Compound; Symmetry; System; Theory; Remark; Electron affinity χ [eV]
HfPtS2Se2; Pm; sheet, 2 layers; r²SCAN; doubtful; 5.63
NaNCO; R3m; (11-20) surface, 5.2 Å film; HSE06@PBE; -; 1.21
Sn2NBr; Pmn21, #31; isolated sheet, 2-layer-thick film; PBE0@PBE; -; 4.51
BiSbTe3; C2/m, #12; isolated sheet, 2-layer-thick film; HSE06@PBE; -; 4.16